Ag<sub>3</sub>BS<sub>3</sub> (R3c) was studied in DFT (r2SCAN), where its E<sub>f</sub> equals -0.2 eV atom⁻¹.

Within r²SCAN+rVV10, BaAg<sub>2</sub>O<sub>4</sub> (Cmmm) is found to have a modulus of elasticity in shear of 22 GPa and a Young modulus of 60 GPa.

chalcopyrite zinc silicon nitride was studied in r²SCAN+rVV10, where its E<sub>f</sub> equals -1.0 eV atom⁻¹.

Within r²SCAN+rVV10, PdPt<sub>2</sub>I<sub>6</sub> (Pnnm) is found to have a calculated bandgap of 0.8 eV.